Simulation summary

r2SCAN+rVV10 predicts that the reaction In(CH3)3(g) → In(CH3)2* + CH3* (dissociative adsorption; In(CH3)2 goes to the As atom and CH3 to the Ga atom) at two top atoms that surface each other across a trough (bare Ga and bare As) on clean GaAs (110) (1.35 nm² supercell) (remark: this method missed its lab check on barriers; a lower path may exist; no saddle was found) has a barrier height with respect to the start of the path of 0.00 eV.
r2SCAN+rVV10 gives the etch step (*Ge)(*GeH)2GeH + H2O(g) → (*Ge)(*GeH)GeH(OH) + *GeH2 (H2O breaking the Ge-Ge chain bond) on Ge(110), with one H on each top Ge atom (1.36 nm² cell) (remark: this method missed its lab check on barriers) an Ea (from the adsorbed state) of 1.83 eV, a transition state energy ETS referenced to the free reactants of 1.68 eV, a backward barrier of 0.74 eV and an effective activation energy Ea,eff (greatest rise from any state to any later state) of 1.83 eV.
optB88-vdW//r2SCAN+rVV10 gives the reaction SiMe2(tBu)(NMe2) → SiMe2(tBu)* + NMe2* (SiMe2(tBu)(NMe2) = (tert-butyl)(dimethylamino)dimethylsilane) on clean Cu(111) surface (surface cell area 0.88 nm²) (remark: r2SCAN+rVV10 missed its lab check on barriers) an activation barrier relative to the adsorbed state of 2.13 eV and a ΔETS (vs. separated reactants) of 1.27 eV.
rev-vdW-DF2//r2SCAN+rVV10 gives the reaction Ge2H6 → GeH2(GeH3)* + H* on Si0.5Ge0.5(100)(2×1) at 1 ML Cl coverage (one Cl on each dimer atom) (surface cell area 1.22 nm²) (remark: r2SCAN+rVV10 missed its lab check on barriers; a lower, reacted state exists; one random arrangement of the alloy) an activation barrier relative to the adsorbed state of 1.51 eV.
RPBE//r2SCAN+rVV10 gives the reaction Pt(MeCp)Me3 → Pt(MeCp)Me2* + Me* (dissociative adsorption) on Ru(0001) clean surface (1.01 nm² supercell) (remark: r2SCAN+rVV10 missed its lab check on barriers; a barrierless path may exist; a lower path may exist; the path was followed in a higher electronic state) an Ea from the adsorbed state of 0.48 eV, a relative energy of the transition state (zero = separated reactants) of 1.05 eV, a reverse activation barrier Ea(rev) of 0.37 eV and a ΔE‡_overall, largest rise from any state to a subsequent one of 1.05 eV.
ωB97M-V//r2SCAN+rVV10 predicts that the reaction B-O-H* + HfCl4 → B-O-HfCl3* + HCl (next cycle's ligand exchange; following O-H* + BCl3 → O-BCl2* + HCl and then O-BCl2* + H2O → O-BCl(OH)* + HCl and then O-BCl(OH)* + H2O → O-B(OH)2* + HCl; the grafted B is bonded to one O of the surface) on α-cristobalite SiO2(101) with 4.9 single silanols per nm² (1.63 nm² cell) (remark: r2SCAN+rVV10 missed its lab check on barriers) has an Ea from the adsorbed state of 0.83 eV, a relative energy of the transition state (zero = separated reactants) of -0.41 eV, a reverse activation barrier measured from the adsorbed final state of 0.33 eV and a ΔE‡_overall, largest rise from any state to a subsequent one, desorption step included of 1.04 eV.
HSE06-D3(BJ)//r2SCAN+rVV10 predicts that the reaction MoCl5 → MoCl4* + Cl* (with one of the surface's O pulled off it and onto the Mo) on non-crystalline TiO2 with 4.1 surface OH groups per square nanometer (surface cell area 1.46 nm²) (remark: r2SCAN+rVV10 missed its lab check on barriers; a higher saddle may lie on the way; includes a surface proton's move; one patch of a glass that a learned potential made; other bonds change too) has an activation barrier relative to the adsorbed state of 0.05 eV.
RPBE//r2SCAN+rVV10 gives the etch step (*Si)SiH2F → *SiH + SiHF(g) (SiHF leaving) on Si(111), with one H on each top Si atom (1.15 nm² cell) (remark: r2SCAN+rVV10 missed its lab check on barriers; the products lie above the transition state; the saddle covers only part of the step; the saddle may be that of another motion) an Ea of 1.88 eV and a max_(i<j) (Ej − Ei) along the reaction path, including desorption of 1.92 eV.
HSE06-D3(BJ)//r2SCAN+rVV10 gives the reaction O-[C4H12NSi]* + MoCl5 → O-MoCl4* + [C4H12NSi]Cl at a full inhibitor layer of bis(dimethylamino)dimethylsilane (bound by SiMe2(NMe2)2 + H* → SiC4H12N* + C2H7N; 1.4 per nm²), less one molecule per cell, on native copper oxide modeled as Cu2O(100) with 5.6 bridging OH nm⁻² (surface cell area 1.43 nm²) (remark: not checked against measurements; its electronic state is in doubt) an activation barrier relative to the adsorbed state of 3.15 eV, a reaction energy with the products still adsorbed, referenced to the separated reactants of -1.19 eV and a ΔE_rxn (separated reactants → separated products) of -1.42 eV.
rev-vdW-DF2//r2SCAN+rVV10 gives the reaction C5H13O3Si* + H2 → C5H14O3Si + H* at a full inhibitor layer of trimethoxy(propyl)silane (bound by Si(nPr)(OMe)3 + H* → SiC5H13O2* + CH4O; 2.5 per nm²) on amorphous HfO2 with 6.7 OH per nm² (1.19 nm² cell) (remark: r2SCAN+rVV10 missed its lab check on layers' densities and losses; a higher saddle may lie on the way; an approximate top, which may be no true saddle; an unconfirmed saddle; one patch of a glass that a learned potential made; the reference surface relaxed to a lower form; the saddle may be that of another motion) an activation barrier relative to the adsorbed state of 1.62 eV and a ΔETS (vs. separated reactants) of 1.57 eV.
HSE06-D3(BJ)//r2SCAN+rVV10 predicts that the reaction BuCCH → C6H9* + H* (by C-H scission, opening one of the surface's Si-N bonds; BuCCH = 1-hexyne) on amorphous Si3N4 with 4.3 NH2 and 4.3 NH per nm² (1.16 nm² cell) (remark: r2SCAN+rVV10 missed its lab check on barriers; its edge-sharing tetrahedra may be unusually reactive; one patch of a glass that a learned potential made; the slab has a lower form) has an activation barrier relative to the adsorbed state of 1.54 eV and a ΔETS (vs. separated reactants) of 0.67 eV.
r2SCAN+rVV10 predicts that the reaction MeSH → CH3S* + H* (by C-H scission, with the H going to the surface's N; MeSH = methanethiol) on TiN (100), bare (surface cell area 1.16 nm²) (remark: this method missed its lab check on barriers) has an activation barrier relative to the adsorbed state of 1.23 eV and a ΔETS (vs. separated reactants) of 0.43 eV.
optB88-vdW//r2SCAN+rVV10 predicts that the reaction C3H9Si* + H2 → C3H10Si + H* at a full inhibitor layer of (dimethylamino)trimethylsilane (bound by SiMe3(NMe2) + H* → SiC3H9* + C2H7N; 3.0 per nm²) on hydroxylated monoclinic ZrO2(-111), with 4.5 bridging OH per nm² (1.33 nm² cell) (remark: r2SCAN+rVV10 missed its lab check on layers' densities and losses) has an activation barrier relative to the adsorbed state of 2.20 eV, a ΔETS (vs. separated reactants) of 2.13 eV, a reaction energy with the products still adsorbed, referenced to the separated reactants of 0.87 eV, a ΔE_rxn (separated reactants → separated products) of 1.67 eV and a desorption energy of the gaseous by-product of 0.80 eV.
rev-vdW-DF2//r2SCAN+rVV10 predicts that the reaction Hf(NEtMe)4 → C12H31HfN4* + H* (by C-H scission; Hf(NEtMe)4 = tetrakis(ethylmethylamido)hafnium) at a full inhibitor layer of (dimethylamino)trimethylsilane (bound by SiMe3(NMe2) → SiC5H14N* + ½ H2; 2.0 per nm²) on clean W(110) surface (surface cell area 1.48 nm²) (remark: not checked against measurements; its electronic state is in doubt; the inhibitors move aside, over an unknown barrier) has an activation barrier relative to the adsorbed state of 1.45 eV.
rev-vdW-DF2//r2SCAN+rVV10 predicts that the ligand transfer F* + AlCl(CH3)2 → CH3* + AlFCl(CH3), which hands CH3 to the added Hf atom (originally bonded to 6 F) on HfF4(100) with one added HfF4 unit (1.52 nm² cell) (remark: r2SCAN+rVV10 missed its lab check on barriers; a higher saddle may lie on the way; the barrier may be largely the molecule's release from another site) has an Ea from the adsorbed state of 0.96 eV, an apparent activation barrier relative to the separated reactants of -0.54 eV, a reverse reaction barrier with the products still adsorbed of 0.37 eV and a max_(i<j) (Ej − Ei) along the reaction path, including desorption of 1.89 eV.
rev-vdW-DF2//r2SCAN+rVV10 gives the reaction C2H2(g) → C2H2* (addition to dangling bonds; one C atom bonds to the bare site) at a bare C atom on otherwise H-covered diamond(111) (a neighbouring C bears H, 0.88 nm² cell) (remark: r2SCAN+rVV10 missed its lab check on barriers) an Ea from the adsorbed state of 0.24 eV, a relative energy of the transition state (zero = separated reactants) of 0.03 eV, a reverse activation barrier Ea(rev) of 0.98 eV and a ΔE‡_overall, largest rise from any state to a subsequent one of 0.24 eV.
rev-vdW-DF2//r2SCAN+rVV10 gives the reaction OH* + nPrCOOH → C4H7O2* + H2O (nPrCOOH = butanoic acid) on non-crystalline Al2O3 with 7.2 surface OH groups per square nanometer (surface cell area 1.11 nm²) (remark: r2SCAN+rVV10 missed its lab check on barriers; one patch of a glass that a learned potential made; the slab has a lower form) an activation barrier relative to the adsorbed state of 0.52 eV and a ΔETS (vs. separated reactants) of -0.88 eV.
r2SCAN+rVV10 predicts that the reaction C5H9O* → C4H9* + CO* at a full inhibitor layer of pivalic acid (bound by tBuCOOH → C5H9O* + O* + ½ H2; 2.6 per nm²) on clean Mo(110) surface (surface cell area 1.54 nm²) (remark: this method missed its lab check on layers' densities and losses) has an Ea of 1.79 eV.
HSE06-D3(BJ)//r2SCAN+rVV10 predicts that the reaction Hf(NO3)4 → Hf(NO3)3* + NO3* on amorphous WO3 surface bearing 4.1 OH groups per square nanometer, a model of the native oxide on W metal (surface cell area 1.46 nm²) (remark: r2SCAN+rVV10 missed its lab check on barriers; one patch of a glass that a learned potential made; the saddle covers only part of the step) has an activation barrier relative to the adsorbed state of 0.85 eV and a ΔETS (vs. separated reactants) of -0.58 eV.
RPBE//r2SCAN+rVV10 predicts that the reaction SiH2(g) → SiH2* (addition to dangling bonds; the Si atom bridges the two sites) at two neighbouring atoms of a step's edge (bare C and bare C) on otherwise H-terminated 4H-SiC(0001) with bilayer steps (2.62 nm² supercell) (remark: r2SCAN+rVV10 missed its lab check on barriers; a lower path may exist; a spin crossing wasn't calculated) has an Ea from the adsorbed state of 0.00 eV and a reverse activation barrier Ea(rev) of 0.47 eV.